r²SCAN gives the Co_Hf defect in monoclinic HfO₂ (total spin moment of 4 μB in the -1 charge state and 3 μB in the -2 charge state) (remark: such values missed their lab check) a FWHM at 0 K of the luminescence from electron capture by a centre of charge -1 of 0.51 eV.